First-principles data

r2SCAN+rVV10 run on orthorhombic Ga1 Rb1 Sn1 Te3 (Cmcm) finished: intraband plasma frequency = 1.22 eV, RMS Fermi velocity = 5.95 ×10⁵ m/s, ρ_0 × λ = 213 ×10⁻¹⁶ Ω m², minimum plasma frequency = 0.39 eV, maximum plasma energy ħω_p = 1.90 eV, resistivity–mean free path product along the best axis = 94.1 ×10⁻¹⁶ Ω m²
r2SCAN meta-GGA run on monoclinic Ni3 Pt4 Ru2 (C2/m) finished: intraband plasma frequency = 3.58 eV, RMS Fermi velocity = 2.47 ×10⁵ m/s, ρ_0 × λ = 11.1 ×10⁻¹⁶ Ω m², minimum plasma frequency = 2.92 eV, maximum plasma energy ħω_p = 4.01 eV, resistivity–mean free path product along the best axis = 9.39 ×10⁻¹⁶ Ω m²
r2SCAN meta-GGA run on orthorhombic Au9 Sn2 Sr3 (Immm) finished: intraband plasma frequency = 4.00 eV, RMS Fermi velocity = 7.15 ×10⁵ m/s, ρ_0 × λ = 23.7 ×10⁻¹⁶ Ω m², minimum plasma frequency = 3.86 eV, maximum plasma energy ħω_p = 4.26 eV, resistivity–mean free path product along the best axis = 21.0 ×10⁻¹⁶ Ω m²
r2SCAN meta-GGA run on orthorhombic Mn3 Ru1 Ta4 (Pmmm) finished: intraband plasma frequency = 4.14 eV, RMS Fermi velocity = 6.09 ×10⁵ m/s, ρ_0 × λ = 17.8 ×10⁻¹⁶ Ω m², minimum plasma frequency = 3.45 eV, maximum plasma energy ħω_p = 4.46 eV, resistivity–mean free path product along the best axis = 15.5 ×10⁻¹⁶ Ω m²
r2SCAN meta-GGA run on tetragonal Al1 Cu1 Ni1 Pd1 (I4̄m2) finished: intraband plasma frequency = 6.54 eV, RMS Fermi velocity = 8.84 ×10⁵ m/s, ρ_0 × λ = 10.2 ×10⁻¹⁶ Ω m², minimum plasma frequency = 5.46 eV, maximum plasma energy ħω_p = 8.29 eV, resistivity–mean free path product along the best axis = 6.42 ×10⁻¹⁶ Ω m²
r2SCAN meta-GGA run on monoclinic Mo1 Ta5 (C2/m) finished: intraband plasma frequency = 6.74 eV, RMS Fermi velocity = 5.43 ×10⁵ m/s, ρ_0 × λ = 6.13 ×10⁻¹⁶ Ω m², minimum plasma frequency = 5.21 eV, maximum plasma energy ħω_p = 7.63 eV, resistivity–mean free path product along the best axis = 4.66 ×10⁻¹⁶ Ω m²
r2SCAN meta-GGA run on hexagonal Ga1 Ir3 Sc2 (P6₃/mmc) finished: intraband plasma frequency = 2.81 eV, RMS Fermi velocity = 3.40 ×10⁵ m/s, ρ_0 × λ = 23.7 ×10⁻¹⁶ Ω m², minimum plasma frequency = 2.68 eV, maximum plasma energy ħω_p = 3.06 eV, resistivity–mean free path product along the best axis = 22.8 ×10⁻¹⁶ Ω m²
r2SCAN meta-GGA run on orthorhombic Al1 Ga1 Ge2 Sr3 (Imm2) finished: intraband plasma frequency = 2.37 eV, RMS Fermi velocity = 4.72 ×10⁵ m/s, ρ_0 × λ = 43.5 ×10⁻¹⁶ Ω m², minimum plasma frequency = 0.83 eV, maximum plasma energy ħω_p = 3.00 eV, resistivity–mean free path product along the best axis = 25.4 ×10⁻¹⁶ Ω m²